| compound | symmetry | case | theory | remark | result |
|---|---|---|---|---|---|
| α-quartz SiO$_2$ | - | point defect Ga$_{\mathrm{Si}}$, charge +1, spin 1, about C1 symmetry, nucleus: O with 1 Si at 1.69 Å and 1 Ga at 1.93 Å, with the most spin, mean of 2 alike | r2SCAN on HSE06 geometries | HSE06, which gave the structure, may spread the hole too far; in a test radical the isotropic part was over 25% off the all-electron value | isotropic ¹⁷O hyperfine constant A$_{iso}$ -38.1 MHz; ¹⁷O anisotropic hfi parameter (A∥ − a)/2 -49.2 MHz |
| HfO$_2$ | Pca2$_1$ | V$_{\mathrm{O}}$-C$_{\mathrm{O}}$ associate, charge -1, spin 1/2, on the O site with 3 Hf at a mean 2.10 Å and the O site with 4 Hf at a mean 2.18 Å, about C1 symmetry, nucleus: O with 4 Hf at 2.13 to 2.27 Å, 2.15 Å from the atom with the most spin | HSE06 hybrid DFT | this charge is never the stable one; the electron may be partly the host's own | isotropic ¹⁷O hyperfine constant A$_{iso}$ -17.0 MHz; ¹⁷O anisotropic hfi parameter (A∥ − a)/2 -2.20 MHz; ¹⁷O NQCC -1.19 MHz; asymmetry parameter η 0.67; net spin within the atom's Voronoi cell 0.016 electrons; s-projected spin magnetization within the atom's PAW sphere 0.002 electrons |